Calculated properties

LiBiC$_2$O$_6$ [Pmn2$_1$] by HSE06, on the structure from r2SCAN → optical dielectric constant ε$_∞$ calculated with HSE06 3.44
ilmenite-type lithium tantalate [R$\bar{3}$] by HSE06, on the structure from PBE0 → optical dielectric constant ε$_∞$ calculated with HSE06 3.67 [measured: LiTaO3 (R3c): electronic permittivity = 4.527 (single crystal, along c, 300 K, polarized infrared reflectivity)]
zinc squarate [C2/m] by HSE06, on the structure from r2SCAN → optical dielectric constant ε$_∞$ calculated with HSE06 3.48
rhombohedral perovskite AlBiO$_3$ by HSE06, on the structure from r2SCAN → optical dielectric constant ε$_∞$ calculated with HSE06 5.21
KPt3(CN)7 [C2221] by HSE06, on the structure from r2SCAN → optical dielectric constant ε$_∞$ calculated with HSE06 3.22
copper aluminum telluride [I$\bar{4}$2d] by HSE06, on the structure from r2SCAN+rVV10 → optical dielectric constant ε$_∞$ calculated with HSE06 7.80
calcium scandium silicate [Ia$\bar{3}$d] by HSE06, on the structure from r2SCAN → optical dielectric constant ε$_∞$ calculated with HSE06 3.17
NbBO$_4$ [I4$_1$/amd] by HSE06, on the structure from r2SCAN → optical dielectric constant ε$_∞$ calculated with HSE06 5.04
dolomite-type MgCdC$_2$O$_6$ [R$\bar{3}$] by HSE06, on the structure from r2SCAN → optical dielectric constant ε$_∞$ calculated with HSE06 2.84
K$_2$CdTe$_2$O$_6$ [R$\bar{3}$m] by HSE06, on the structure from r2SCANh → optical dielectric constant ε$_∞$ calculated with HSE06 3.10
Lu3GaZr2F20 [P1] by HSE06, on the structure from r2SCAN → optical dielectric constant ε$_∞$ calculated with HSE06 2.05
HfK$_2$As$_2$O$_6$ [R$\bar{3}$m] by HSE06, on the structure from r2SCAN → optical dielectric constant ε$_∞$ calculated with HSE06 3.27
calcium chlorite [C2/m] by HSE06, on the structure from r2SCAN → optical dielectric constant ε$_∞$ calculated with HSE06 2.87
γ-sodium fluoroberyllate [Pnma] by HSE06, on the structure from r2SCAN+rVV10 → optical dielectric constant ε$_∞$ calculated with HSE06 1.72
cesium tetraperoxotantalate [I$\bar{4}$2m] by HSE06, on the structure from r2SCAN → optical dielectric constant ε$_∞$ calculated with HSE06 2.66
MgCd(SCN)4 [P21] by HSE06, on the structure from r2SCAN → optical dielectric constant ε$_∞$ calculated with HSE06 2.25